Formula, Case, Theory, Remark, Peak interlayer shear stress (out of AbC AbbA stacking) [MPa]
bilayer of GaSe-type GaInS2 (S-Ga-In-S from the bottom) on HfSe2 sliding from AbC AbbA to AbC BccB stacking, "sites lettered from the bottom, anions in capitals, strained to a common lattice", r2SCAN+rVV10, not checked against measurements; the shear stress is rough, 394